Computed values

crystal; symmetry; method; σ_abs/V for a small spherical nanoparticle in water at λ = 400–700 nm [μm²/μm³]; σ_abs/V for a small spherical nanoparticle in water at λ = 700–1350 nm [μm²/μm³]
Ga3Zn3Sc2; Pmmm; r2SCAN meta-GGA; 12; 5.3
RuLiO2; Pnnm; r2SCAN meta-GGA; 30; 5.2
AlZn2Au5; Pbam; r2SCAN meta-GGA; 16; 2.8
Al3Pd4Ca; R-3m; r2SCAN meta-GGA; 35; 4.5
Ca3GaSn12; P4/mmm; r2SCAN meta-GGA; 7.7; 1.4
Au4PtPd3; I4/mmm; r2SCAN meta-GGA; 20; 4.6
Fe6CoAl; P4/mmm; r2SCAN meta-GGA; 16; 5.0
CaLaRhCu; Amm2; r2SCAN meta-GGA; 20; 5.3
Ga2Ag2Ba; P4/nmm; r2SCAN meta-GGA; 29; 4.3
NiCoZrHf; F-43m; r2SCAN meta-GGA; 15; 6.7
InAuAg2Mg2Sc2; P-4m2; r2SCAN meta-GGA; 22; 6.0
Sc2RuGe2; C2/m; r2SCAN meta-GGA; 13; 5.2
V2Ni; Fmmm; r2SCAN meta-GGA; 11; 3.3
AlPtZr4; I422; r2SCAN meta-GGA; 17; 4.1
Ir2AgS4; Fd-3m; r2SCAN meta-GGA; 6.7; 7.8
Ga4Au3MgSr2; P-4m2; r2SCAN meta-GGA; 26; 6.0
Sn2AlPd6; P-62m; r2SCAN meta-GGA; 18; 8.5
Bi3La2Ca; Immm; r2SCAN+rVV10; 14; 10
In3Ga2Bi4; C2/m; r2SCAN+rVV10; 8.2; 2.4
AlGa3Sc2; Fmmm; r2SCAN meta-GGA; 12; 4.6
GaZnCu2; Fm-3m; r2SCAN meta-GGA; 11; 5.8
RhOsEuSi2; I-4m2; r2SCAN meta-GGA; 17; 7.7
Ba2InGa4Ge3; P-4m2; r2SCAN meta-GGA; 11; 4.2
Ti2Zn5Sn; Pbam; r2SCAN meta-GGA; 15; 6.4
Pd6LaCa; P-6m2; r2SCAN meta-GGA; 15; 7.3
Ir6ZnGa5; Cmmm; r2SCAN meta-GGA; 14; 6.1
ZnRu5Si4; P4/mmm; r2SCAN meta-GGA; 13; 9.6
Ho7Rh3; P63mc; r2SCAN meta-GGA; 16; 5.4
PdMo2Ta3; P4/mmm; r2SCAN meta-GGA; 11; 3.6
Au3Mg2Sr; Cmcm; r2SCAN meta-GGA; 26; 4.6
Cu3Ba2Ge5; Ibam; r2SCAN meta-GGA; 16; 6.2
Al2Ga2Sr; I4/mmm; r2SCAN meta-GGA; 9.5; 5.6